Computed values

* KAuTe (space group P63/mmc): DFT-PBE calculated density 6.13 g/cc, ΔE vs. competing phases -59 meV/atom, cohesive energy (E_coh) 2.79 eV atom⁻¹, total density of states (TDOS) at E_F 0.03 per eV per atom
* hexagonal Tl₂Ni₃S₂ (space group P6₃mc, No. 186): DFT-r2SCAN calculated density 7.53 g/cc, ΔE vs. competing phases 88 meV/atom, cohesive energy (E_coh) 3.69 eV atom⁻¹, total density of states (TDOS) at E_F 0.34 per eV per atom
* trigonal Fe₄BaO₇ (space group P312, No. 149): r²SCAN+U calculated density 4.91 g/cc, ΔE vs. competing phases 8 meV/atom
* cubic AuCs₄Cl₃ (space group Pm3̄m, No. 221): DFT-r2SCAN calculated density 3.93 g/cc, ΔE vs. competing phases 23 meV/atom, cohesive energy (E_coh) 3.01 eV atom⁻¹